DFT results

Q: What does DFT (PBEsol) give for a neutral vacancy on the cesium sublattice in Cs$_4$CaF$_5$ (I4/m) (simulation box of 30 atoms)?
A: The average DOS within approximately ±0.4 eV of the Fermi level is 0.153 states/eV per atom.

Q: What does r2SCAN meta-GGA give for Ca$_3$Au$_2$Ga$_7$ (C2/m)?
A: The average DOS within approximately ±0.4 eV of the Fermi level is 0.333 states/eV per atom.

Q: What does DFT (PBEsol) give for Zr2Co (I4/mcm)?
A: The average DOS within approximately ±0.4 eV of the Fermi level is 1.170 states/eV per atom, the isotropic shear modulus μ (Hill approximation) is 26.75 GPa, the E$_{VRH}$ is 74.78 GPa, the single-crystal elastic constant C11 is 177.7 GPa, the single-crystal elastic constant C12 is 154.4 GPa and the single-crystal elastic constant C13 is 80.25 GPa.

Task: estimate the r2SCAN-L result for a nickel-on-iron substitution in Sr$_3$TiFe$_2$O$_9$ (P$\bar{3}$m1) (1 in every 6 substituted).
Answer: average DOS within approximately ±0.4 eV of the Fermi level 0.180 states/eV per atom, spin polarization near E$_F$ -5.54 %, net spin magnetisation per cell 19.9 μB and maximum site-projected spin moment 3.017 μB

Q: What does BEEF-vdW give for Ca4AlSn3 (I4/mcm)?
A: The average DOS within approximately ±0.4 eV of the Fermi level is 0.280 states/eV per atom.

Q: What does optB86b-vdW give for Hf6CuGa2 (P-62m)?
A: The average DOS within approximately ±0.4 eV of the Fermi level is 0.952 states/eV per atom.

Q: What does r2SCAN+SOC give for a neutral vacancy on the tungsten sublattice in Ta$_3$W (R$\bar{3}$m) (simulation box of 32 atoms)?
A: The average DOS within approximately ±0.4 eV of the Fermi level is 1.042 states/eV per atom.

Q: What does DFT (PBEsol) give for a nickel-on-iron substitution (8-fold site) in Fe$_5$Al$_6$ (C2/m) (1 in every 15 substituted)?
A: The average DOS within approximately ±0.4 eV of the Fermi level is 0.905 states/eV per atom, the spin polarization near E$_F$ is -43.69 %, the net spin magnetisation per cell is 9.637 μB and the maximum site-projected spin moment is 1.652 μB.

Task: estimate the HSE12s result for a cobalt-on-molybdenum substitution in Cr3Si-type trimolybdenum silicide (1 in every 24 substituted).
Answer: average DOS within approximately ±0.4 eV of the Fermi level 0.382 states/eV per atom, spin polarization near E$_F$ 1.05 %, net spin magnetisation per cell 2.784 μB and maximum site-projected spin moment 2.451 μB

Q: What does HSE06 hybrid DFT give for SrCaPt$_8$B$_2$ (P$\bar{3}$1m)?
A: The average DOS within approximately ±0.4 eV of the Fermi level is 0.371 states/eV per atom.

Task: estimate the MVS result for a phosphorus-on-selenium substitution (site 3 of 3) in ZrMoSe$_3$Te (P3m1) (1 in every 12 substituted).
Answer: average DOS within approximately ±0.4 eV of the Fermi level 0.306 states/eV per atom

Task: estimate the r2SCAN+D3(BJ)-ATM result for a neutral vacancy on the silicon sublattice in TaNb$_4$Cu$_4$Si$_4$ (I4/m) (simulation box of 26 atoms).
Answer: average DOS within approximately ±0.4 eV of the Fermi level 0.413 states/eV per atom

Task: estimate the DFT-LDA result for an iron-on-molybdenum substitution (next to 2 S and 4 Te) in TiMo$_3$S$_2$Te$_6$ (Pm) (1 in every 6 substituted).
Answer: average DOS within approximately ±0.4 eV of the Fermi level 0.550 states/eV per atom, spin polarization near E$_F$ 8.92 %, net spin magnetisation per cell 1.706 μB and maximum site-projected spin moment 1.904 μB

Q: What does r2SCAN meta-GGA give for neutral arsenic on the magnesium site in Mg$_2$Pd$_3$As$_2$ (C2/m) (simulation box of 28 atoms)?
A: The average DOS within approximately ±0.4 eV of the Fermi level is 0.367 states/eV per atom.

Task: estimate the DFT (PBEsol) result for LaPdIn$_4$ (Cmcm).
Answer: average DOS within approximately ±0.4 eV of the Fermi level 0.372 states/eV per atom, isotropic shear modulus μ (Hill approximation) 32.90 GPa, E$_{VRH}$ 86.00 GPa, VRH Poisson's ratio 0.307, longitudinal sound velocity v$_l$ (polycrystalline) 3.763 km s⁻¹ and v$_t$ (polycrystal) 1.986 km s⁻¹

Q: What does r2SCAN meta-GGA give for a boron-on-nitrogen substitution (next to 4 Hf and 2 Zr) in Hf$_2$ZrTiN$_4$ (P4/mmm) (1 in every 16 substituted)?
A: The average DOS within approximately ±0.4 eV of the Fermi level is 0.378 states/eV per atom.

Q: What does HSE06 hybrid DFT give for Co substituting for Al (site 1 of 2) in D022 TiAl3 (I4/mmm) (1 in 27)?
A: The average DOS within approximately ±0.4 eV of the Fermi level is 0.371 states/eV per atom, the spin polarization near E$_F$ is -0.54 %, the net spin magnetisation per cell is 3.279 μB and the maximum site-projected spin moment is 2.411 μB.

Q: What does r2SCAN meta-GGA give for IrRu$_3$O$_8$ (R$\bar{3}$) (remark: doubtful: the average over energy may be far from the value at the Fermi level itself, and can even change the other way)?
A: The average DOS within approximately ±0.4 eV of the Fermi level is 0.472 states/eV per atom.

Task: estimate the r2SCAN+rVV10 result for Sr$_2$RuPt$_3$Ge$_4$ (P$\bar{4}$m2).
Answer: average DOS within approximately ±0.4 eV of the Fermi level 0.399 states/eV per atom

Task: estimate the DFT-LDA result for neutral boron in an interstitial position in Zr$_2$Sn (I4/mcm) (simulation box of 24 atoms).
Answer: average DOS within approximately ±0.4 eV of the Fermi level 0.650 states/eV per atom

Task: estimate the mBEEF result for a neutral vacancy on the ruthenium sublattice (next to 2 Nb, 5 Ru and 6 Ta) in Ta$_5$NbRu$_6$ (C2/m) (simulation box of 24 atoms).
Answer: average DOS within approximately ±0.4 eV of the Fermi level 0.621 states/eV per atom

Task: estimate the HISS result for a magnesium-on-manganese substitution in Mn$_4$Ir$_7$Ge$_6$ (Im$\bar{3}$m) (1 in every 8 substituted) (remark: not the ground state).
Answer: average DOS within approximately ±0.4 eV of the Fermi level 0.252 states/eV per atom, spin polarization near E$_F$ 55.22 %, net spin magnetisation per cell 33.29 μB and maximum site-projected spin moment 4.523 μB

Task: estimate the HISS result for Fe4Pt5 (I4/mmm) (remark: doubtful: the cells may be in different spin or electronic states, so their differences needn't come from the stated change).
Answer: average DOS within approximately ±0.4 eV of the Fermi level 0.230 states/eV per atom, spin polarization near E$_F$ -21.94 % and maximum site-projected spin moment 3.597 μB

Task: estimate the BLYP result for V substituting for Cr in Cr4Ga (I4/m) (12.5% V) (remark: doubtful: the average over energy may be far from the value at the Fermi level itself, and can even change the other way).
Answer: average DOS within approximately ±0.4 eV of the Fermi level 0.801 states/eV per atom

Q: What does r2SCAN meta-GGA give for a tin-on-hafnium substitution (site 2 of 2) in Hf$_5$NbN$_6$ (R32) (dopant: Sn, 20%)?
A: The average DOS within approximately ±0.4 eV of the Fermi level is 0.247 states/eV per atom.

Task: estimate the rev-vdW-DF2 result for Pd$_5$Sn (R32).
Answer: average DOS within approximately ±0.4 eV of the Fermi level 0.778 states/eV per atom

Q: What does r2SCAN+SOC give for neutral molybdenum on the nickel site (site 3 of 3) in MoNi$_7$ (P$\bar{6}$m2) (simulation box of 24 atoms)?
A: The average DOS within approximately ±0.4 eV of the Fermi level is 1.250 states/eV per atom.

Task: estimate the DFT (PBEsol) result for La$_2$Rh$_4$AgSb$_3$ (P$\bar{4}$m2) (remark: doubtful: the average over energy may be far from the value at the Fermi level itself, and can even change the other way).
Answer: average DOS within approximately ±0.4 eV of the Fermi level 0.618 states/eV per atom

Task: estimate the r2SCAN+rVV10 result for ZrNbMn$_4$ (F$\bar{4}$3m).
Answer: average DOS within approximately ±0.4 eV of the Fermi level 0.850 states/eV per atom, spin polarization near E$_F$ 26.51 % and maximum site-projected spin moment 1.988 μB

Q: What does OFR2 give for Ti$_{15}$PtC$_{10}$ (R3m)?
A: The average DOS within approximately ±0.4 eV of the Fermi level is 0.544 states/eV per atom.

Q: What does r2SCAN meta-GGA give for BaCuSi (P4/nmm)?
A: The average DOS within approximately ±0.4 eV of the Fermi level is 0.510 states/eV per atom.

Task: estimate the r2SCAN meta-GGA result for a neutral vacancy on the magnesium sublattice in MgMoF$_6$ (R$\bar{3}$) (simulation box of 32 atoms) (remark: doubtful: it relaxed to a cell whose proportions differ from the given one's by over 8%).
Answer: average DOS within approximately ±0.4 eV of the Fermi level 0.259 states/eV per atom, spin polarization near E$_F$ 99.74 %, net spin magnetisation per cell 6 μB and maximum site-projected spin moment 1.302 μB